Within DFT-HSE06, Sn on P's site in zinc-blende InP [F-43m] is found to have a d_min(Sn–In), q = +1 of 2.68 Å, an off-centre displacement of the Sn atom at charge +1 of 0.08 Å, a d_min(Sn–In), q = 0 of 2.68 Å, an off-centre displacement of the Sn atom at charge 0 of 0.03 Å, a d_min(Sn–In), q = -1 of 2.65 Å and an off-centre displacement of the Sn atom at charge -1 of 0.04 Å.
Within DFT-HSE06, Sn on Sb's site in zinc-blende InSb [F-43m] is found to have a d_min(Sn–In), q = 0 of 2.76 Å and an off-centre displacement of the Sn atom at charge 0 of 0.00 Å.